First-principles data

methylated amorphous SiO2 (a model of SiOCH), with 2.8 Si-CH3 and 1.4 OH per nm², reaction O-H* + MoO2Br2 → O-MoOBr2(OH)*, 1.45 nm² cell, gas at 10 Pa by transition-state theory on HSE06-D3(BJ)//r2SCAN+rVV10 (remark: r2SCAN+rVV10 missed its lab check on sticking probabilities; one patch of a glass that a learned potential made; the product can fall back, so it assumes a further step that takes 1 s; the slab may have a lower form; with estimated vibrations) => log10 of the site-normalized net reaction rate in s⁻¹ at 150 °C, with competing channels neglected -6.8, log10 of the site-normalized net reaction rate in s⁻¹ at 250 °C, with competing channels neglected -8.2, log10 of the site-normalized net reaction rate in s⁻¹ at 350 °C, with competing channels neglected -9.2, log10 of the site-normalized net reaction rate in s⁻¹ at 450 °C, with competing channels neglected -9.9